Computed values

crystal; functional; remark; activation barrier relative to the adsorbed reactant [eV]
reaction Ta(N(CH3)2)3N* → Ta(N(CH3)2)2N* + N(CH3)2* on N-terminated ε-TaN(10-11); optB88-vdW//rev-vdW-DF2; the same calculation in rev-vdW-DF2 missed its lab check; 0.26
the reaction CH3NCH2CH2N* → CH2NCH2CH2N* + H* on Al/Ni-terminated NiAl(110); optB88-vdW//rev-vdW-DF2; the same calculation in rev-vdW-DF2 missed its lab check; 1.17
splitting of SiI₂N(CH₃)₂* into N(CH₃)₂* and SiI₂* on the tetragonal MoSi₂(112) surface with silicon as the outermost layer; optB88-vdW//rev-vdW-DF2; the same calculation in rev-vdW-DF2 missed its lab check; 0.19
Mo–Cl bond cleavage in adsorbed MoCl, leaving Mo* and Cl*, on Mo₃Si(110) with Si termination; rev-vdW-DF2; this method missed its lab check; 0.98